Calculations on the (211) surface of NbMo3 in Fm-3m with r²SCAN+rVV10 yield a work function of 4.03 eV.

Calculations on Zr₆MnZn₅(103) surface in Immm, no. 71 (without spin polarization) with DFT (r2SCAN) yield a surface energy of 2.04 J/m2.

Calculations on CsHgI₃ in C2/m, no. 12 with hybrid DFT (HSE06) yield a theoretical least direct gap of 2.78 eV.

Calculations on HoPt7Si2 in I4/mmm with DFT (r2SCAN) yield a density of 16.40 g/cm³, an energy above competing phases of 1 meV/atom and a states at Fermi level of 0.27 per eV per atom.